{"compound": "aqueous [MoO(H2PO4)(OH)2(H2O)2]", "system": "distorted octahedral, doublet, ligand bound by 1 phosphoryl O, protonated at phosphoryl O ×2; ligand, in any protonation state: phosphate", "method": "ωB97M-V/SMD//B3LYP-D4 with no outer waters", "Wiberg bond order between Mo and the ligand's phosphoryl O": 0.47, "Mo–O(oxo) WBI": 1.91, "lowest Wiberg index between molybdenum and a hydroxo ligand": 0.70, "largest Mo–hydroxide Wiberg bond order": 0.77, "lowest Wiberg index between molybdenum and an aqua ligand": 0.16, "maximum Mo–OH₂ Wiberg bond index": 0.30}